crystal  space group  system  method  result
AlInP<sub>2</sub>  #115  Ag in an interstitial position  DFT-HSE06  nearest-neighbour distance d<sub>NN</sub> of Ag (neighbour: P), charge +1 2.58 angstrom; nearest-neighbour distance d<sub>NN</sub> of Ag (neighbour: P), charge -1 2.34 angstrom
AlGa<sub>3</sub>P<sub>4</sub>  #215  Ag atom occupying a Ga lattice site, chemically ordered alloy  DFT-HSE06  nearest-neighbour distance d<sub>NN</sub> of Ag (neighbour: P), charge +1 2.48 angstrom; magnitude of the Ag displacement from its lattice site for defect charge +1 0.01 angstrom; nearest-neighbour distance d<sub>NN</sub> of Ag (neighbour: P), charge -2 2.44 angstrom; magnitude of the Ag displacement from its lattice site for defect charge -2 0.01 angstrom